Simulation summary

MgLaCd<sub>2</sub> [Fm-3m, #225] by DFT (LDA) -> calculated E<sub>g</sub> 0.00 eV